DFT results

When a surface F atom (bonded to 2 Al; 0.1 Å above the adsorbate-free surface's top heavy atom) beside reacted MoF6 (turned into F6MoO (with O from the slab, on Al)) on amorphous Al₂O₃ with a surface fluorine density of 7.2 nm⁻² (θ = 0.90 nm⁻²) is calculated with HSE06 ΔSCF on r2SCAN+rVV10 geometries (remark: its lab check passed, but had no case like this; one small patch, and a learned potential made the glass; the surface is metastable, as it has a lower form; other products may be lower), the F 1s core ionization energy (relative to the vacuum level of the surface with no adsorbate, calibrated using one experimental peak) is 692.48 eV.